Compound	Space group	Case	Theory	Calculated widest gap near the Fermi level [eV]	Calculated gap between filled and empty levels [eV]	Net spin moment of the cell [μB]	Largest spin moment on one atom [μB]
monoclinic RbEuS₂O₈	C2/c, No. 15	neutral oxygen monovacancy (V_{O}) (site 2 of 4), 48-atom cell	hybrid DFT (HSE06)	4.108	0.043	26	6.235